Computed values

r2SCAN run on amorphous In-Ga-Zn oxide (In:Ga:Zn = 2:1:1), O atom (bonded to 1 In and 2 Ga; 2.84 Å from the defect) at interstitial H (charge -1; as H on metal; nearest metals In at 1.8 Å, Ga at 1.9 Å, Ga at 2.7 Å, Ga at 3.2 Å and In at 3.2 Å) (remark: such values missed their lab check; a learned potential made the glass; the structure isn't a minimum in HSE06; usually not the lowest form at this charge; includes a lasting rearrangement of the glass) finished: NQCC C_Q for ¹⁷O = 5.78 MHz, EFG asymmetry parameter η = 0.33
PBEsol + non-self-consistent spin-orbit coupling on rescaled r2SCAN geometries run on HfSi2 (Cmcm), free-standing 0.47 nm thick (110) film, 8 atomic layers, both faces Si-terminated and cut 0.38 Å above the next Si layer, 300 K, current along [1-10] (remark: not checked against measurements) finished: ballistic electrical conductance per unit width with a rigid -0.2 eV shift of the Fermi level = 2.13 G₀/nm, ballistic electrical conductance per unit width with a rigid -0.1 eV shift of the Fermi level = 2.12 G₀/nm, ballistic electrical conductance per unit width with a rigid +0.1 eV shift of the Fermi level = 2.45 G₀/nm, ballistic electrical conductance per unit width with a rigid +0.2 eV shift of the Fermi level = 2.64 G₀/nm